Simulation summary

When Na3H2At (I4/mmm) is calculated with r2SCAN meta-GGA, the valence-band separation E_v1 − E_v2 is 0.08 eV.
We ran r2SCAN meta-GGA on CsGeH3 (Pnma) and found that its valence-band separation E_v1 − E_v2 is 0.14 eV.
We ran r2SCAN meta-GGA on Ca3Ag2Si4O14 (C2/c) and found that its valence-band separation E_v1 − E_v2 is 0.00 eV.
We ran r2SCAN+rVV10 on CsRbAuI (R3m) and found that its valence-band separation E_v1 − E_v2 is 0.53 eV.
When Rb2TiBr5Cl (I4mm) is calculated with r2SCAN+rVV10, the valence-band separation E_v1 − E_v2 is 0.00 eV.
We ran r2SCAN meta-GGA on BaCN2 (R-3c) and found that its valence-band separation E_v1 − E_v2 is 0.00 eV.
When Rb2HPO3 (Pnma) is calculated with r2SCAN meta-GGA, the valence-band separation E_v1 − E_v2 is 0.00 eV.
We ran r2SCAN+rVV10 on SO2F2 (P4_12_12) and found that its valence-band separation E_v1 − E_v2 is 0.00 eV.
We ran r2SCAN+rVV10 on C12H12Br2N4O3 (P2_1) and found that its valence-band separation E_v1 − E_v2 is 0.00 eV.
When Th(SO4)2·9H2O (P2_1/m) is calculated with r2SCAN+rVV10, the valence-band separation E_v1 − E_v2 is 0.00 eV.
When InNbF6 (R-3m) is calculated with r2SCAN meta-GGA, the valence-band separation E_v1 − E_v2 is 2.05 eV.
We ran r2SCAN meta-GGA on LaYV2O8 (I-4m2) and found that its valence-band separation E_v1 − E_v2 is 0.00 eV.
We ran r2SCAN+rVV10 on C19H31ClN2O (P1) and found that its valence-band separation E_v1 − E_v2 is 0.16 eV.
We ran r2SCAN+rVV10 on RbKAuAs (Ama2) and found that its valence-band separation E_v1 − E_v2 is 0.58 eV.
We ran r2SCAN+rVV10 on CaAsSe3 (P1) and found that its valence-band separation E_v1 − E_v2 is 0.25 eV.
We ran r2SCAN meta-GGA on AcAlWO6 (P-31c) and found that its valence-band separation E_v1 − E_v2 is 0.26 eV.